DFT results

In7GaTe3Se5 (P3m1), +1.5% biaxial strain in the (0001) plane
functional: rev-vdW-DF2
strain energy: 2.766 meV/atom
average in-plane normal stress (+ tensile, − compressive): 0.934 GPa

AgHg2GaTe4 (I-42m), -1.5% biaxial strain in the (001) plane
functional: r²SCAN
strain energy: 2.025 meV/atom
average in-plane normal stress (+ tensile, − compressive): -0.659 GPa